Calculated properties

Compound, Space group, System, Theory, Substitution energy [eV]
zinc-blende BeSe, F-43m, "Cr substituting for Be, 1 in 27", PBEsol, 2.51
tetragonal Ca4GeP, #123, "Cd atom occupying a Ca lattice site, sublattice concentration 1/16", r²SCAN, 1.21
eulytine (Bi4Si3O12), -, "Sb atom occupying a Bi lattice site, sublattice concentration 1/8", HSE06, 0.01
Bi3Te2S, P-3m1, "Br substituting for Te (6-fold site), 1 in 12", rVV10, -0.68